Calculated properties

1. Si, complex of Fe at an interstitial site and H at an interstitial site, charge 0, spin 3/2, about Cs symmetry, nucleus: Si with 4 Si at 2.34 to 2.42 Å and 1 Fe at 2.49 Å, 2.49 Å from the atom with the most spin: HSE (remark: the isotropic part lacks core polarization) principal ²⁹Si hyperfine value (smallest in size) 3.37 MHz, principal ²⁹Si hyperfine value (middle in size) 3.72 MHz, principal ²⁹Si hyperfine value (largest in size) 6.72 MHz